Na3Cr(BO3)(PO4) (space group P21/m); HSE; calculated band gap Eg: 5.16 eV
TaV2Co5 (space group I4/mmm); r²SCAN; unscreened free-carrier plasma energy ħω_p: 2.96 eV; lowest bare plasma energy over all polarisations: 2.79 eV; lowest plasmon excitation energy: 16.13 eV; percentage of solar radiation absorbed by an opaque slab: 44 %; visible light transmission (VLT) through a 10 nm film: 16 %; spectral extent of optical hyperbolicity: 0.00 eV